{"compound": "Mg2NiIr5B2(110) surface", "space_group": "P4/mbm, No. 127", "method": "RPBE", "RPBE adsorption energy of O [eV]": -0.13, "DFT-RPBE OH adsorption energy [eV]": -1.38, "RPBE-calculated ΔE_ads(O) − ΔE_ads(OH) [eV]": 1.25}
{"compound": "Ti4N5", "space_group": "I4/m", "method": "r2SCAN meta-GGA", "rigidity modulus [GPa]": 168, "Young modulus [GPa]": 408}
{"compound": "MgAlBO4", "space_group": "Pnma", "method": "r2SCAN+rVV10", "E_f [eV per atom]": -3.08}
{"compound": "BaPt2Bi2", "space_group": "P21/m", "method": "r2SCAN meta-GGA", "mass density [g cm⁻³]": 11.87, "decomposition energy (negative if stable) [meV atom⁻¹]": -40, "E_coh per atom [eV per atom]": 4.29, "electronic density of states at the Fermi level N(E_F) [per eV per atom]": 0.50}